First-principles data

Task: estimate the GGA-PBEsol result for Sr$_5$SbP$_2$O$_{12}$ (P2/m) (remark: doubtful: the cell and its end members may not have kept one structure).
Answer: Sr$_5$Sb$_3$O$_{12}$–Sr$_5$P$_3$O$_{12}$ mixing energy (P-1 endmembers as reference) -64.50 meV/atom